Calculated properties

| formula | space group | case | functional | remark | result |
|---|---|---|---|---|---|
| anatase (TiO2) | - | Co_{Ti} | r²SCAN | - | Co local moment for q = 0 (PAW sphere) 0.80 μB; Co local moment for q = -2 (PAW sphere) 2.62 μB |
| alpha-Al2O3 | R-3c | Si_{Al}-Mg_{Al} associate, charge-state-specific ground-state geometry | DD-r2SCAN | the pair may not be bound; not checked against measurements | relaxation volume of the defect with charge -2, electron chemical potential at the VBM 13.6 Å³; V_rel (q = -2, E_F = CBM) -2.5 Å³; formation energy shift per percent of tensile biaxial (001) strain, q = -2, at E_F = E_V -604 meV/%; dE_f/dε for uniaxial stress ∥ [100] (ε > 0 in tension, q = -2, E_F = E_VBM, min. over orientations) -231 meV/%; maximum strain derivative of the defect formation energy over orientations, uniaxial tension along [100], charge state -2, Fermi level at the VBM -202 meV/% |
| a-In2O3 | - | O atom (bonded to 4 In at 2.04 to 2.38 Å), defect-free, melt-quenched sample 5 | HSE06 on r2SCAN geometries | such values missed their lab check; a learned potential made the glass | NQCC C_Q for ¹⁷O 3.70 MHz |
| a-In–Ga–Zn–O with cation ratio In:Ga:Zn = 1:3:2 | - | O atom (neighbours Ga at 2.01 Å (which has 5 O), Zn at 2.04 Å (4 O), In at 2.20 Å (4 O), In at 2.20 Å (5 O); 3.93 Å from the defect) at an O vacancy holding one H (charge 0; as H on metal; the missing O was bonded to 1 In and 2 Ga; nearest metals Ga at 1.8 Å, Ga at 2.0 Å, In at 2.4 Å, Zn at 3.3 Å and In at 3.6 Å) | LAK on r2SCAN geometries | not checked against measurements; a learned potential made the glass; this form is never the stable one in HSE06 | Fermi contact coupling A_iso of ¹⁷O -125 MHz; smallest-magnitude principal component of the oxygen-17 hyperfine interaction -106 MHz; principal ¹⁷O hyperfine coupling constant of intermediate magnitude -106 MHz; largest-magnitude principal value of the ¹⁷O hyperfine tensor -161 MHz |
| wurtzite Zn0.67Mg0.33O doped with Ga (8.33% of cation sites), charge-compensated by cation vacancies (4.17% of cation sites) | - | σ = 0, single SQS configuration, Zn26Mg16Ga4O48 | r2SCAN+rVV10 | - | average Born effective charge of O perpendicular to the c axis -1.95 e; mean BEC of O along c -2.01 e |
| gaseous Co(vtms)(CO)(NO) | - | name: carbonyl(nitrosyl)(vinyltrimethylsilane)cobalt | r2SCAN-D4//ωB97X-D3(BJ) | not checked against measurements | vertical IE 7.42 eV; adiabatic ionization energy (rearranged cation) 7.24 eV; vertical photodetachment energy of the anion 1.96 eV |
| pristine Rh(111) | - | band of the umbrella of CH3 bonded to Al and Rh (one mode per cell) at the reacting site before the step Cl* + AlMe2* → AlMe2Cl (earlier: AlMe2Cl monomer dissociates at its bond to Cl), A_cell = 1.0 nm² | GGA-PBEsol | not checked against measurements | absolute IR intensity A per cell (E-field perpendicular to the surface) 0.7 km/mol |
| Pd | Fm-3m | vacancy-trapped argon, Ar atmosphere, P = 1 bar, vacancy fraction at its equilibrium value, no compounds assumed to form | RPBE on rescaled r2SCAN geometries | not checked against measurements; run without spin, though r2SCAN would give the crystal moments | log10 of the equilibrium concentration of dissolved Ar in atoms per host atom at 100 °C -71.3; log10 of the equilibrium concentration of dissolved Ar in atoms per host atom at 400 °C -42.4; log10 of the equilibrium concentration of dissolved Ar in atoms per host atom at 800 °C -29.0 |
| H-terminated Ge(110) with one H per top-layer Ge atom | - | etch step (*Ge)(*GeH)GeH2 + H(g) → (*GeH)GeH3 + *Ge• (H• breaking the Ge-Ge back bond; once the site has reacted with 1 H2), A = 1.36 nm² per surface cell | rev-vdW-DF2//r2SCAN+rVV10 | not checked against measurements | ΔE_rxn (separated reactants → product) -1.63 eV |
| a single Ga adatom on Pt(111) | - | - | transition-state theory on PBEsol with r2SCAN+rVV10's prefactor | the same calculation in r2SCAN+rVV10 missed its lab check on barriers; only a scale, as the barrier is under 3 kT | adatom hop rate per path along the easy diffusion direction at 400 °C 1.4e+11 s⁻¹ |
| H-passivated Si0.5Ge0.5(100)-2×1 (one H on every dimer atom) after an uptake of 2.4 HCl/nm² | - | recoil ejection of Cl from the surface, T = 0 K, cell area A = 1.22 nm², E_recoil = 4.203 eV, outward and ⊥ surface, outermost Cl bound to 1 surface Si, single trajectory | r2SCAN molecular dynamics | - | off-normal angle of the Cl3Si trajectory as it gets clear of the surface 39 °; translational kinetic energy of Cl3Si parallel to the surface at the moment of escape 0.10 eV; kinetic part of the Cl3Si rovibrational energy at escape 0.68 eV; kinetic energy E_k of the slab as the Cl3Si comes free of the surface 0.18 eV; largest substrate-atom displacement u_max at the instant the emitted Cl3Si gets clear 0.17 angstrom |
| H-terminated Si(110) with one H per top-layer Si atom | - | etch step (*Si)(*SiH)2SiI + I(g) → (*SiH)2SiI2 + *Si• (I• breaking the Si-Si back bond), A = 1.25 nm² per surface cell | transition-state theory on HSE06-D3(BJ)//r2SCAN+rVV10 | this method missed its lab check on barriers; semilocal DFT tends to lower or remove radicals' barriers | common logarithm of the elementary-step rate constant in s⁻¹ at 25 °C, referenced to the adsorbed state 0.0; common logarithm of the elementary-step rate constant in s⁻¹ at 250 °C, referenced to the adsorbed state 5.6; common logarithm of the elementary-step rate constant in s⁻¹ at 600 °C, referenced to the adsorbed state 8.6 |
| vapor-phase conversion of MoH3Cl2 and BH3 into MoH4Cl and BH2Cl by exchange of ligands | - | - | collision-limit rate theory on r2SCAN-D4//ωB97X-D3(BJ) | not checked against measurements; no saddle was found, and the real rate may be far lower; the pair may lose H2 instead | log10 of an upper limit on the rate constant (cm³ molecule⁻¹ s⁻¹) at 100 °C in the high-pressure limit -16.5; log10 of an upper limit on the rate constant (cm³ molecule⁻¹ s⁻¹) at 200 °C in the high-pressure limit -14.8; log10 of an upper limit on the rate constant (cm³ molecule⁻¹ s⁻¹) at 300 °C in the high-pressure limit -13.6; log10 of an upper limit on the rate constant (cm³ molecule⁻¹ s⁻¹) at 400 °C in the high-pressure limit -12.8 |
| wurtzite GaN | P63mc | V_{Ga}-Mn_{Ga} associate, charge +1, spin 2, about C1 symmetry, nucleus: Ga with 4 N at 1.93 to 1.95 Å, 5.17 Å from the atom with the most spin | HSE | a state with opposed spins is lower; the ground state is unsure; the isotropic part lacks core polarization | A_iso(⁶⁹Ga) -24.9 MHz; axial hyperfine coupling constant b of ⁶⁹Ga (with A∥ = a + 2b) -0.26 MHz |
| cubic SrTiO3 | Pm-3m | Ce_{Ti} | DD-RSH-CAM | a further charge may be stable; not checked against measurements | only stable charge state 0.00 e |
| dissociation of adsorbed SiCl2CH3 to adsorbed CH3 and SiCl2 on Sc/Si-terminated ScSi(010) (c < a < b setting) | - | - | r2SCAN+rVV10//rev-vdW-DF2 | not checked against measurements | reaction energy at infinite separation of the adsorbed species 0.26 eV |
| interstitial O near the interface of monoclinic ZrO2(001) on amorphous SiO2 | - | 2.4 Å into the monoclinic ZrO2 from interface 1, bonded to 1 O at charge +2, bonded to 1 Si + 1 Zr at charge -2 | HSE | one site in one model; includes a wider rearrangement of the stack; the defect moves or rebonds away from this site; not converged with the cell's size; its depth differs with its charge; this method missed its lab check | U_eff (q = +1) -2.29 eV |
| S vacancy near the interface of an amorphous SiO2 layer on a MoS2 monolayer | - | 1.5 Å into the monolayer MoS2 from interface 2, total charge +1, reaction: H in the S vacancy → the vacancy + H on a nearby anion | HSE06+D3(BJ) + transition-state theory with a kT/h prefactor | one path at one site in one model; may include a change elsewhere in the stack; not checked against measurements | log10 k_f (k_f in s⁻¹, ZPE-corrected) at 125 °C -8.9; log10 k_f (k_f in s⁻¹, ZPE-corrected) at 400 °C 0.2; log10 k_r (s⁻¹, ZPE-corrected, T = 125 °C) 1.0; log10 k_r (s⁻¹, ZPE-corrected, T = 400 °C) 6.1 |
| SiH2Cl2* dissociating into SiHCl2* and H* on Ru/Si-terminated RuSi (CsCl type) (110) precovered with 6.2 CO per square nanometre | - | lateral cell area: 0.97 nm² | r2SCAN+rVV10//rev-vdW-DF2 | not checked against measurements | reaction energy at infinite separation of the adsorbed species -0.45 eV |
| 4H-SiC | P63mc | Zr on C's site, 4H polytype, quasi-cubic (k) C site, charge +1, 1 unpaired electron, Zr relaxed off the site | PBEsol (partly with r2SCAN force constants) + T-matrix | not checked against measurements; the defect's scattering is probably a little low; a charged defect's resonance can depend on the cell's size; leaves out scattering by the defect's spin or reorientation; from a small supercell, whose images affect the defect strongly | frequency of the lowest phonon-scattering resonance, sharp or broad, determined from scattering phase shifts 4.2 THz |
| HfSiO4 | I41/amd | W_{Hf} | r²SCAN | - | shortest W–O separation, defect charge +2 1.98 angstrom; displacement of W from the lattice site in charge state +2 0.01 angstrom; shortest W–O separation, defect charge 0 2.05 angstrom; displacement of W from the lattice site in charge state 0 0.18 angstrom; shortest W–O separation, defect charge -1 2.11 angstrom; displacement of W from the lattice site in charge state -1 0.32 angstrom |
| non-crystalline HfO2 carrying 6.7 OH per nm² of surface | - | C atom (bonded to O and Co; one of 3 alike) of intact adsorbed Co(CO)3(NO), surface coverage 0.84 nm⁻² | r2SCAN+rVV10 | one small patch, and a learned potential made the glass | d(C–O) 1.14 angstrom; d(C–Co) 1.78 angstrom; height above the topmost non-hydrogen atom of the adsorbate-free surface -0.8 angstrom |
| cubic InP | F-43m | In_{P}, charge +3, spin 1/2, about Cs symmetry, nucleus: P with 4 In at 2.54 to 2.56 Å, 7.39 Å from the atom with the most spin, mean of 2 alike | HSE | this charge is never the stable one; the isotropic part lacks core polarization | ³¹P HFC A_xx (principal value of smallest magnitude) 13.6 MHz; middle principal phosphorus-31 HFC value by magnitude 14.0 MHz; ³¹P principal hyperfine coupling constant (largest in magnitude) 30.6 MHz |
| GeSe2 (amorphous) | - | reaction Ge-Se + H2O → Ge-OH + H-Se of one molecule with one Ge-Se bond, single typical site: bond length 2.36 Å, Ge under attack with 4 Se neighbors, departing Se with 2 Ge neighbors and a bond angle of 95° | PBE0-D3(BJ) on r2SCAN+rVV10 geometries | not checked against measurements; a learned potential made the glass | pre-reaction complex (PRC) formation energy from the free gas molecule and the empty glass host -0.40 eV |
| amorphous Ga-Zn oxide (Ga:Zn = 1:5) | - | Ga atom (neighbours O at 1.81, 1.82, 1.88 and 1.90 Å; nearest metal Zn at 2.83 Å; 3.18 Å from the defect) at an O vacancy (charge +1; the missing O was bonded to 1 Ga and 3 Zn; nearest metals Ga at 1.7 Å, Zn at 2.0 Å, Zn at 2.6 Å, Zn at 2.8 Å and Ga at 3.2 Å) | r²SCAN | not checked against measurements; a learned potential made the glass; this method's Ga and In couplings were 30 to 70% too small in two measured radicals; the isotropic part lacks core polarization; this form is never the stable one in HSE06 | ⁶⁹Ga isotropic hyperfine coupling constant -24.3 MHz; smallest-magnitude principal value of the ⁶⁹Ga hyperfine tensor -23.3 MHz; ⁶⁹Ga hyperfine tensor eigenvalue of second-largest magnitude -24.5 MHz; ⁶⁹Ga hyperfine coupling A_zz (largest-magnitude principal value) -25.3 MHz |
| the reaction SiH(CH3)3* → SiH(CH3)2* + CH3* on Mo(110) precovered with 10.7 O per nm² | - | 1.12 nm² cell | RPBE//rev-vdW-DF2 | the layer has a lower arrangement that the search missed; a lower path, on which other bonds change too, may exist; the clean surface's value is doubtful; further bonds break past the saddle | ΔΔE_TS (covered − clean, each vs. gas phase) 0.59 eV |
| Cl_i defect in amorphous Ga-Zn oxide, cation ratio Ga:Zn = 1:2 | - | where at charge -1 it settles as chloride, Cl forming 2.31 Å and 2.33 Å bonds to Zn, Fermi level at the bottom of the conduction band, ½Cl2 as the reference state | r²SCAN | a learned potential made the glass; not checked against measurements; one site in one model; includes a lasting rearrangement of the glass | E_f (q = -1) -2.07 eV |
| amorphous Si2N2O with 1.7 NH2, 3.4 OH and 3.4 NH per nm² | - | etch step (*NH)2(*O)SiF + HCl(g) → (*NH)2SiClF + *OH (HCl breaking the Si-O back bond), at the Si that starts bonded to F at 1.59, O at 1.64, N at 1.69 and N at 1.71 Å, whose 1.64 Å bond breaks, 1.18 nm² cell | r2SCAN+rVV10 | one patch of a glass that a learned potential made; one site of one small amorphous model; the surface is metastable, as it has a lower form; so low a frequency is only rough | transition-state imaginary frequency ν‡ (lower limit) 60 cm⁻¹ |
| the reaction Zr(CH3CH(CH2)CH3)Br3* → ZrBr3* + CH3CH(CH2)CH3* on Al-terminated D023-ZrAl3(110) | - | - | harmonic transition-state theory on rev-vdW-DF2 | this method missed its lab check on barriers | log10 of the forward rate constant in s⁻¹ at 200 °C 8.5; log10 of the forward rate constant in s⁻¹ at 300 °C 9.4; log10 of the forward rate constant in s⁻¹ at 400 °C 10.0; log10 k_b (s⁻¹ per site, unit coverages) at 300 °C 10.9 |
| wurtzite GaN co-doped with Be (25% of cation sites) and Zr (25% of cation sites) | - | σ = 0, single SQS configuration, Ga24Be12Zr12N48 | LDA | not checked against measurements | unit-cell edge length a 3.203 angstrom; cell length c 4.953 angstrom |
| ZrCl4 adsorbed on the clean TiC(100) surface | - | adsorbed without dissociation, 0.82/nm² | r2SCAN+rVV10 | - | deformation energy of the surface 0.49 eV; deformation energy of the adsorbate 2.36 eV; adsorbate-surface interaction energy E_int at the adsorbed geometry -5.72 eV; ΔE_c,nl on adsorption (nonlocal dispersion term) -0.69 eV; change in zero-point energy upon adsorption 0.04 eV; maximum harmonic frequency of the adsorbate 348 cm⁻¹ |
| pristine MgO(100) | - | N atom (bonded to C and W) of intact adsorbed W(NtBu)2(NMe2)2, surface coverage 0.57 nm⁻² | r2SCAN on r2SCAN+rVV10 geometries | less sure, as electrons probably drifted into a level that the hole pulls down | net Bader charge of the core-ionized nitrogen atom, core-hole charge included -1.11 e; ΔN_Bader of the adsorbate (core-hole state minus ground state, overestimates charge transfer) 0.19 |